Simulation summary

4H-SiC (P63mc, #186), iridium interstitial defect (Ir_i), 4H polytype, charge -1, atom: Ir with 4 C at 2.02 to 2.24 Å and 6 Si at 2.15 to 2.59 Å, part of the defect
functional: HSE06 ΔSCF on r2SCAN geometries
remark: such values missed their lab check, which had only other elements; the frozen core may make Ir's shifts too large
core-level Ir 4f binding-energy shift (relative to Ir on Si's site at charge +1): -2.97 eV